First-principles data

Within r2SCAN, Pt2CuAl (P4/mmm) is found to have a density of states N(E) averaged over approximately EF ± 0.4 eV of 0.207 states/eV per atom.